First-principles data

Task: estimate the r2SCAN+rVV10 shifted to the HSE06 gap result for C$_{13}$H$_{15}$NO$_6$ (space group P$\bar{1}$).
Answer: onset of direct absorption at 1 per μm 3.87 eV, theoretical onset above band gap 0.16 eV, onset of direct absorption at 10 per μm 4.71 eV, direct absorption at 589 nm 0.00 per μm and efficiency of an ideal solar cell 0.5 μm thick by direct absorption 0.1 %

Q: What does r2SCAN+rVV10 shifted to the HSE06 gap give for SrN2I2 (space group C2/m)?
A: The onset of direct absorption at 1 per μm is 5.63 eV, the theoretical onset above band gap is 0.46 eV, the onset of direct absorption at 10 per μm is 5.68 eV, the direct absorption at 589 nm is 0.00 per μm and the efficiency of an ideal solar cell 0.5 μm thick by direct absorption is 0.0 %.

Task: estimate the r2SCAN+U+rVV10 shifted to the HSE06 gap result for RbTlMnCl4 (space group P21/m).
Answer: onset of direct absorption at 1 per μm 5.12 eV, theoretical onset above band gap 0.05 eV, onset of direct absorption at 10 per μm 5.31 eV, direct absorption at 589 nm 0.00 per μm and efficiency of an ideal solar cell 0.5 μm thick by direct absorption 0.0 %

Q: What does r2SCAN+rVV10 shifted to the HSE06 gap give for CsInSnBr6 (space group P312)?
A: The onset of direct absorption at 1 per μm is 3.17 eV, the theoretical onset above band gap is 0.24 eV, the onset of direct absorption at 10 per μm is 4.40 eV, the direct absorption at 589 nm is 0.00 per μm and the efficiency of an ideal solar cell 0.5 μm thick by direct absorption is 0.7 %.

Task: estimate the r2SCAN+rVV10 shifted to the HSE06 gap result for CaAtCl (space group C2/m).
Answer: onset of direct absorption at 1 per μm 4.61 eV, theoretical onset above band gap 0.18 eV, onset of direct absorption at 10 per μm 4.93 eV, direct absorption at 589 nm 0.00 per μm and efficiency of an ideal solar cell 0.5 μm thick by direct absorption 0.0 %

Task: estimate the r2SCAN+rVV10 shifted to the HSE06 gap result for C2H4F2O6Pb2S2 (space group C2/c).
Answer: onset of direct absorption at 1 per μm 5.85 eV, theoretical onset above band gap 0.02 eV, onset of direct absorption at 10 per μm 5.90 eV, direct absorption at 589 nm 0.00 per μm and efficiency of an ideal solar cell 0.5 μm thick by direct absorption 0.0 %

Task: estimate the r2SCAN+rVV10 shifted to the HSE06 gap result for Li$_2$TeO$_3$ (lithium tellurite) (space group P$\bar{1}$).
Answer: onset of direct absorption at 1 per μm 4.80 eV, theoretical onset above band gap 0.17 eV, onset of direct absorption at 10 per μm 4.92 eV, direct absorption at 589 nm 0.00 per μm and efficiency of an ideal solar cell 0.5 μm thick by direct absorption 0.0 %

Q: What does r2SCAN+rVV10 shifted to the HSE06 gap give for WO(SO4)2 (space group P21/c)?
A: The onset of direct absorption at 1 per μm is 5.51 eV, the theoretical onset above band gap is 0.05 eV, the onset of direct absorption at 10 per μm is 5.81 eV, the direct absorption at 589 nm is 0.00 per μm and the efficiency of an ideal solar cell 0.5 μm thick by direct absorption is 0.0 %.

Q: What does r2SCAN+rVV10 shifted to the HSE06 gap give for NaCaBr$_2$Cl (space group Cmcm)?
A: The onset of direct absorption at 1 per μm is 5.79 eV, the theoretical onset above band gap is 0.24 eV, the onset of direct absorption at 10 per μm is 6.25 eV, the direct absorption at 589 nm is 0.00 per μm and the efficiency of an ideal solar cell 0.5 μm thick by direct absorption is 0.0 %.

Q: What does r2SCAN shifted to the HSE06 gap give for Y$_2$InNpO$_8$ (space group Cmmm)?
A: The onset of direct absorption at 1 per μm is 2.93 eV, the theoretical onset above band gap is 0.13 eV, the onset of direct absorption at 10 per μm is 3.84 eV, the direct absorption at 589 nm is 0.00 per μm and the efficiency of an ideal solar cell 0.5 μm thick by direct absorption is 4.5 %.

Q: What does r2SCAN+rVV10 shifted to the HSE06 gap give for C$_{11}$H$_{11}$NO$_5$Zn (space group P2$_1$)?
A: The onset of direct absorption at 1 per μm is 5.14 eV, the theoretical onset above band gap is 0.07 eV, the onset of direct absorption at 10 per μm is 5.22 eV, the direct absorption at 589 nm is 0.00 per μm and the efficiency of an ideal solar cell 0.5 μm thick by direct absorption is 0.0 %.

Task: estimate the r2SCAN shifted to the HSE06 gap result for KAuCO$_3$ (space group Ibca).
Answer: onset of direct absorption at 1 per μm 3.82 eV, theoretical onset above band gap 0.62 eV, onset of direct absorption at 10 per μm 3.88 eV, direct absorption at 589 nm 0.00 per μm and efficiency of an ideal solar cell 0.5 μm thick by direct absorption 0.2 %

Task: estimate the r2SCAN shifted to the HSE06 gap result for CsTaTeO$_6$ (space group P312).
Answer: onset of direct absorption at 1 per μm 4.69 eV, theoretical onset above band gap 0.84 eV, onset of direct absorption at 10 per μm 5.26 eV, direct absorption at 589 nm 0.00 per μm and efficiency of an ideal solar cell 0.5 μm thick by direct absorption 0.0 %

Q: What does r2SCAN shifted to the HSE06 gap give for HfF4 (space group P42/m)?
A: The onset of direct absorption at 1 per μm is 8.97 eV, the theoretical onset above band gap is 0.69 eV, the onset of direct absorption at 10 per μm is 9.48 eV, the direct absorption at 589 nm is 0.00 per μm and the efficiency of an ideal solar cell 0.5 μm thick by direct absorption is 0.0 %.

Q: What does r2SCAN+rVV10 shifted to the HSE06 gap give for LaHBrCl (space group R3m)?
A: The onset of direct absorption at 1 per μm is 5.25 eV, the theoretical onset above band gap is 0.02 eV, the onset of direct absorption at 10 per μm is 5.40 eV, the direct absorption at 589 nm is 0.00 per μm and the efficiency of an ideal solar cell 0.5 μm thick by direct absorption is 0.0 %.

Q: What does r2SCAN shifted to the HSE06 gap give for NH$_4$RbBr$_2$ (space group I4$_1$/amd)?
A: The onset of direct absorption at 1 per μm is 5.28 eV, the theoretical onset above band gap is 0.01 eV, the onset of direct absorption at 10 per μm is 5.98 eV, the direct absorption at 589 nm is 0.00 per μm and the efficiency of an ideal solar cell 0.5 μm thick by direct absorption is 0.0 %.

Task: estimate the r2SCAN+rVV10 shifted to the HSE06 gap result for CdRbCsBr4 (space group Ama2).
Answer: onset of direct absorption at 1 per μm 4.75 eV, theoretical onset above band gap 0.01 eV, onset of direct absorption at 10 per μm 5.16 eV, direct absorption at 589 nm 0.00 per μm and efficiency of an ideal solar cell 0.5 μm thick by direct absorption 0.0 %

Q: What does r2SCAN+rVV10 shifted to the HSE06 gap give for K$_2$SrThS$_4$ (space group P2/m)?
A: The onset of direct absorption at 1 per μm is 3.84 eV, the theoretical onset above band gap is 0.60 eV, the onset of direct absorption at 10 per μm is 4.16 eV, the direct absorption at 589 nm is 0.00 per μm and the efficiency of an ideal solar cell 0.5 μm thick by direct absorption is 0.8 %.

Task: estimate the r2SCAN shifted to the HSE06 gap result for Cs$_2$UAs$_2$O$_9$ (space group Pmmn).
Answer: onset of direct absorption at 1 per μm 4.97 eV, theoretical onset above band gap 0.28 eV, onset of direct absorption at 10 per μm 5.77 eV, direct absorption at 589 nm 0.00 per μm and efficiency of an ideal solar cell 0.5 μm thick by direct absorption 0.0 %

Task: estimate the r2SCAN+rVV10 shifted to the HSE06 gap result for C$_7$H$_7$Ag$_2$BrO$_8$S (space group P$\bar{1}$).
Answer: onset of direct absorption at 1 per μm 3.71 eV, theoretical onset above band gap 0.17 eV, onset of direct absorption at 10 per μm 3.96 eV, direct absorption at 589 nm 0.00 per μm and efficiency of an ideal solar cell 0.5 μm thick by direct absorption 0.6 %

Q: What does r2SCAN+rVV10 shifted to the HSE06 gap give for AgPb(BF4)F2 (space group P1)?
A: The onset of direct absorption at 1 per μm is 5.31 eV, the theoretical onset above band gap is 0.35 eV, the onset of direct absorption at 10 per μm is 6.49 eV, the direct absorption at 589 nm is 0.00 per μm and the efficiency of an ideal solar cell 0.5 μm thick by direct absorption is 0.0 %.

Q: What does r2SCAN+U shifted to the HSE06 gap give for RbZrVF7 (space group Cmcm)?
A: The onset of direct absorption at 1 per μm is 3.69 eV, the theoretical onset above band gap is 0.28 eV, the onset of direct absorption at 10 per μm is 3.77 eV, the direct absorption at 589 nm is 0.00 per μm and the efficiency of an ideal solar cell 0.5 μm thick by direct absorption is 0.6 %.

Q: What does r2SCAN shifted to the HSE06 gap+SOC give for SrPbBr$_4$ (space group P2/m)?
A: The onset of direct absorption at 1 per μm is 3.65 eV, the theoretical onset above band gap is 0.15 eV, the onset of direct absorption at 10 per μm is 3.81 eV, the direct absorption at 589 nm is 0.00 per μm and the efficiency of an ideal solar cell 0.5 μm thick by direct absorption is 0.7 %.

Q: What does r2SCAN+rVV10 shifted to the HSE06 gap give for MnH3C7O3 (space group P-1)?
A: The onset of direct absorption at 1 per μm is 3.87 eV, the theoretical onset above band gap is 0.00 eV, the onset of direct absorption at 10 per μm is 3.88 eV, the direct absorption at 589 nm is 0.00 per μm and the efficiency of an ideal solar cell 0.5 μm thick by direct absorption is 0.1 %.